Calculated properties

crystal & system & theory & remark & result \\
\hline
amorphous In-Ga-Zn-O (In:Ga:Zn = 1:4:1) & O atom (bonded to 2 Ga and 1 Zn; to 1 In and 2 Ga without the defect; 3.99 Å from the defect) at an O vacancy (charge 0; the missing O was bonded to 1 In and 2 Ga; nearest metals In at 1.2 Å, Ga at 1.6 Å, Ga at 3.2 Å, Ga at 3.3 Å and Ga at 3.4 Å) & HSE06 on r2SCAN geometries & such values missed their lab check; a learned potential made the glass; includes a lasting rearrangement of the glass & C_Q(¹⁷O) -3.82 MHz \\
amorphous InGaZnO4 (cooled at 3 K/ps) & O atom (bonded to 3 In and 1 Ga; 2.53 Å from the defect) at an O vacancy with one H 2.4 Å away (charge -1; as H on metal; the missing O was bonded to 2 Ga and 1 Zn; the metals nearest to the vacant site are Zn at 1.4 Å, Ga at 1.4 Å, Ga at 2.0 Å, Zn at 3.4 Å and Zn at 3.7 Å) & r2SCAN & such values missed their lab check; a learned potential made the glass; it may ionize in a larger cell; metals trap two of the electrons, and in HSE06 such forms are almost never as stable as charge +1 & C_Q(¹⁷O) -1.57 MHz; quadrupolar asymmetry parameter ηQ 0.87 \\